1. tetragonal Hg$_2$ZnSe$_2$Te in I$\bar{4}$m2, tetragonal: SevenNet-0 (machine-learned potential) (remark: without LO-TO splitting) top optical phonon 169 cm-1